HSE06 predicts that the In_Nb defect in ferroelectric lithium niobate (R3c, rhombohedral) (chemical potentials referenced to the elemental phases) (remark: a hybrid suits this metal reservoir poorly; not checked against measurements) has a formation energy at the VBM for charge state 0 of 8.43 eV.